Within HSE06 on r²SCAN geometries, a Ga atom (bonded to 4 O; 2.51 Å from the defect) at interstitial H (charge -1; as a hydroxyl; nearest metals Ga at 2.3 Å, Ga at 2.5 Å, In at 2.7 Å, In at 2.9 Å and Ga at 2.9 Å) in amorphous InGaZnO4 quenched at 3 K/ps (remark: such values missed their lab check; a learned potential made the glass; it may ionize in a larger cell; metals trap two of the electrons, and in HSE06 such forms are almost never as stable as charge +1; includes a lasting rearrangement of the glass) is found to have a C_Q (e²qQ/h) of ⁷¹Ga of -17.4 MHz.